First-principles data

MgZrRh (P4/nmm) by DFT-LDA -> density of states within about 0.4 eV of the Fermi level 0.624 states/eV per atom
Sc2GeSe(10-10) surface (R-3m), 4.4 Å film by DFT (PBEsol) -> surface energy 1.16 J/m²
LiBa3Ta2O9 (P-3m1), neutral Ba-site vacancy (V_Ba) (site 1 of 2), 30-atom cell, from the pure elements by SevenNet-0 (machine-learned potential) -> formation energy 9.10 eV
NiSi2 (Fm-3m), Ag atom occupying a Si lattice site (Ag_Si), 1 in 16 by PBEsol+DMFT -> largest lasting moment of a d shell in the paramagnet 0.030 μB, largest instantaneous moment of a d shell 0.983 μB